Calculated properties

r2SCAN meta-GGA predicts that a Ge-for-Si substitution adjacent to a vacancy on the O sublattice in α-quartz SiO2 in P3221 (charge +2) has a Bader effective charge of an individual Si atom at a distance of 3.3 Å from the defect center of 3.26 e, a Bader effective charge of an individual O atom at a distance of 3.5 Å from the defect center of -1.36 e, a Bader effective charge of an individual Si atom at a distance of 3.8 Å from the defect center of 3.25 e, a Bader effective charge of an individual O atom at a distance of 4.2 Å from the defect center of -1.67 e, a Bader effective charge of an individual Si atom at a distance of 4.3 Å from the defect center of 3.25 e and a Bader effective charge of an individual O atom at a distance of 4.8 Å from the defect center of -1.62 e.
r2SCAN on r2SCAN+rVV10 geometries gives a surface Si atom (bonded to 3 Si, and to Al of the adsorbate; 0.3 Å below the adsorbate-free surface's top heavy atom) beside intact adsorbed Al(NMe2)3 on bare (100)-oriented silicon surface with asymmetric dimers in a primitive (2×2) pattern (coverage 0.85 per nm²) a net Bader charge of the silicon atom in the ground state of -0.56 e and a QTAIM charge of Si in the presence of the core hole, including the hole's charge of -1.61 e.